compound & system & method & average length of the bonds undergoing the stretching vibration [Å] \\
\hline
α-cristobalite SiO₂(101) slab bearing 4.9 single silanols (≡Si-OH) per square nanometer of surface & band of the O-H stretch of OH bonded to Hf and Si (one mode per cell) at the reacting site before the step O-Hf(OMe)3* + H2S → O-Hf(OMe)2(SH)* + MeOH (earlier: Hf(OMe)4 monomer binds at O-H and loses OMe as MeOH), cell area 1.6 nm² & PBEsol & 0.985 \\